DFT results

chalcopyrite MgSiP2 (I-42d), (110) surface, 16.2 Å film / DFT (LDA) (remark: doubtful: it includes the strain energy of another functional's geometry) / surface energy σ 1.00 J m⁻²
HfZrNbN3 (P2_1/m) / MACE-MPA-0 (machine-learned potential) (remark: without LO-TO splitting) / highest optical phonon frequency at Γ 546 cm-1